First-principles data

With BEEF-vdW, we obtain for ZrTi2CuCd2 (I4/mmm, no. 139) (with the lattice vectors of ZrTi2CuIn2) (remark: doubtful: the cell isn't fully relaxed) a density of states within about 0.4 eV of the Fermi level of 1.147 states/eV per atom, a spin polarisation near the Fermi level of 0.16 % and a largest spin moment on one atom of 0.811 μB.